DFT (r2SCAN) gives Mg2CdZnSe4 (C2/m, No. 12) a mean distance from Se to its 6 nearest neighbours of 2.748 Å.